Computed values

[r²SCAN+rVV10//rev-vdW-DF2] AlI₃ on EtCp-precovered (3.0 nm⁻²) Al/Ni-terminated NiAl(110), slab cell with a surface area of 1.64 nm² (remark: the same calculation in rev-vdW-DF2 missed its lab check on clean surfaces; an adsorbed state may be short-lived; it may split as it lands; the clean surface's cell may differ in width; it binds differently on the clean surface): change in adsorption energy relative to the clean surface (positive = weaker binding) = 0.53 eV
[HSE06 hybrid DFT] near-interface O vacancy with H incorporated in an amorphous Al₂O₃/bixbyite In₂O₃(001) stack, d_int = 0.0 Å (in a-Al₂O₃, from interface #2) (remark: one site in one model; includes a wider rearrangement of the stack; a lower structure may be missing; the passivant doesn't stay bonded at the defect; not checked against measurements): binding energy (positive if bound) relative to interstitial H 4.9 Å into the amorphous Al2O3 (Fermi level at the VBM of bixbyite In2O3) = 0.07 eV, binding energy (positive if bound) relative to interstitial H 4.9 Å into the amorphous Al2O3 (Fermi level at mid-gap of bixbyite In2O3) = 0.07 eV